Simulation summary

H at an interstitial site in amorphous In-Zn oxide (In:Zn = 1:5 at. ratio) (model 6 (150 atoms/cell)) was studied in HSE06 (relaxed in HSE06) (remark: a learned potential made the glass; the activation energy is too high, to judge by measurements; the highest saddle's energy is only estimated), where its long-range migration barrier from the lowest-energy site, charge state +1 equals 1.03 eV. Within HSE06 (relaxed in HSE06), oxygen vacancy in amorphous In–Zn–O (In:Zn = 1:3) (model 4 (153 atoms/cell)) (remark: a learned potential made the glass; not checked against measurements) is found to have a long-range migration barrier from the lowest-energy site, charge state +2 of 1.19 eV. V_O in amorphous In-Ga-Zn-O (In:Ga:Zn = 1:4:1 at. ratio) (mean of the samples) was studied in DD-PBE0 (remark: a learned potential made the glass; not checked against measurements), where its long-range migration barrier from the lowest-energy site, charge state +2 equals 1.61 eV. V_O in amorphous In-Ga-Zn-O (In:Ga:Zn = 5:1:3 at. ratio) (model 1 (168 atoms/cell)) was studied in DFT (r2SCAN) (remark: a learned potential made the glass; not checked against measurements; a lower path may be missing), where its long-range migration barrier from the lowest-energy site, charge state +2 equals 1.25 eV. Within HISS, H at an interstitial site in amorphous In-Ga oxide (In:Ga = 2:1 at. ratio) (model 2 (180 atoms/cell)) (remark: a learned potential made the glass; the activation energy is too high, to judge by measurements) is found to have a long-range migration barrier from the lowest-energy site, charge state +1 of 1.35 eV. interstitial H in amorphous InGaZnO4 of low density (5.24 g/cm³) (168-atom sample no. 7) was studied in DFT (r2SCAN) (remark: a learned potential made the glass; the activation energy is too high, to judge by measurements), where its long-range migration barrier from the lowest-energy site, charge state +1 equals 1.29 eV. oxygen vacancy in amorphous Ga–Zn–O (Ga:Zn = 1:1) (model 6 (162 atoms/cell)) was studied in hybrid DFT (HSE06) (remark: a learned potential made the glass; not checked against measurements), where its long-range migration barrier from the lowest-energy site, charge state +2 equals 1.63 eV. oxygen vacancy in amorphous Ga–Zn–O (Ga:Zn = 2:1) (model 1 (168 atoms/cell)) was studied in DD-PBE0 (remark: a learned potential made the glass; not checked against measurements), where its long-range migration barrier from the lowest-energy site, charge state +2 equals 2.14 eV. Within DFT (r2SCAN), an O vacancy in amorphous In-Ga-Zn oxide (In:Ga:Zn = 1:3:2) (168-atom sample no. 3) (remark: a learned potential made the glass; not checked against measurements) is found to have a long-range migration barrier from the lowest-energy site, charge state +2 of 1.32 eV. V_O in amorphous In-Ga-Zn-O (In:Ga:Zn = 3:2:1 at. ratio) (model 4 (174 atoms/cell)) was studied in DD-PBE0 (remark: a learned potential made the glass; not checked against measurements; corrected for the glass's own relaxation; a lower path may be missing), where its long-range migration barrier from the lowest-energy site, charge state +2 equals 1.63 eV. Within HISS, H at an interstitial site in amorphous In-Ga-Zn oxide (In:Ga:Zn = 1:3:6 at. ratio) (model 5 (154 atoms/cell)) (remark: a learned potential made the glass; the activation energy is too high, to judge by measurements; the highest saddle's energy is only estimated) is found to have a long-range migration barrier from the lowest-energy site, charge state +1 of 1.63 eV. Within HISS, oxygen vacancy in amorphous In–Zn–O (In:Zn = 2:1) (model 8 (168 atoms/cell)) (remark: a learned potential made the glass; not checked against measurements; the highest saddle's energy is only estimated; corrected for the glass's own relaxation) is found to have a long-range migration barrier from the lowest-energy site, charge state +2 of 1.45 eV. Within DFT (r2SCAN), H at an interstitial site in amorphous In-Ga-Zn oxide (In:Ga:Zn = 3:1:1 at. ratio) (mean of the samples) (remark: a learned potential made the glass; the activation energy is too high, to judge by measurements) is found to have a long-range migration barrier from the lowest-energy site, charge state +1 of 1.35 eV. Within DFT (r2SCAN), H at an interstitial site in amorphous In-Zn oxide (In:Zn = 1:1 at. ratio) (model 6 (162 atoms/cell)) (remark: a learned potential made the glass; the activation energy is too high, to judge by measurements) is found to have a long-range migration barrier from the lowest-energy site, charge state +1 of 1.18 eV. H at an interstitial site in amorphous In-Ga-Zn oxide (In:Ga:Zn = 4:2:3 at. ratio) (model 3 (168 atoms/cell)) was studied in hybrid DFT (HSE06) (remark: a learned potential made the glass; the activation energy is too high, to judge by measurements; corrected for the glass's own relaxation), where its long-range migration barrier from the lowest-energy site, charge state +1 equals 1.44 eV. H at an interstitial site in amorphous In-Ga oxide (In:Ga = 1:2 at. ratio) (model 6 (180 atoms/cell)) was studied in DFT (r2SCAN) (remark: a learned potential made the glass; the activation energy is too high, to judge by measurements), where its long-range migration barrier from the lowest-energy site, charge state +1 equals 1.27 eV. an O vacancy in amorphous In-Ga-Zn oxide (In:Ga:Zn = 10:1:1) (177-atom sample no. 4) was studied in HISS (remark: a learned potential made the glass; not checked against measurements; a lower path may be missing), where its long-range migration barrier from the lowest-energy site, charge state +2 equals 1.33 eV. interstitial H in amorphous Ga2O3 (180-atom sample no. 7) was studied in DD-PBE0 (remark: a learned potential made the glass; the activation energy is too high, to judge by measurements), where its long-range migration barrier from the lowest-energy site, charge state +1 equals 1.38 eV. interstitial H in amorphous In-Ga oxide (In:Ga = 1:1) (180-atom sample no. 4) was studied in hybrid DFT (HSE06) (remark: a learned potential made the glass; the activation energy is too high, to judge by measurements), where its long-range migration barrier from the lowest-energy site, charge state +1 equals 1.50 eV. H at an interstitial site in amorphous Ga-Zn oxide (Ga:Zn = 1:2 at. ratio) (model 5 (156 atoms/cell)) was studied in HSE06 (relaxed in HSE06) (remark: a learned potential made the glass; the activation energy is too high, to judge by measurements), where its long-range migration barrier from the lowest-energy site, charge state +1 equals 1.44 eV. Within DD-PBE0, an O vacancy in amorphous In-Ga-Zn oxide (In:Ga:Zn = 1:1:2) (162-atom sample no. 1) (remark: a learned potential made the glass; not checked against measurements; corrected for the glass's own relaxation) is found to have a long-range migration barrier from the lowest-energy site, charge state +2 of 1.39 eV. an O vacancy in amorphous In-Ga oxide (In:Ga = 3:1) (180-atom sample no. 1) was studied in hybrid DFT (HSE06) (remark: a learned potential made the glass; not checked against measurements), where its long-range migration barrier from the lowest-energy site, charge state +2 equals 1.29 eV. oxygen vacancy in amorphous In–Zn–O (In:Zn = 5:1) (model 4 (174 atoms/cell)) was studied in HSE06 (relaxed in HSE06) (remark: a learned potential made the glass; not checked against measurements; corrected for the glass's own relaxation), where its long-range migration barrier from the lowest-energy site, charge state +2 equals 1.31 eV. Within HSE06 (relaxed in HSE06), H at an interstitial site in amorphous In-Ga-Zn oxide (In:Ga:Zn = 5:1:6 at. ratio) (model 6 (162 atoms/cell)) (remark: a learned potential made the glass; the activation energy is too high, to judge by measurements) is found to have a long-range migration barrier from the lowest-energy site, charge state +1 of 1.23 eV.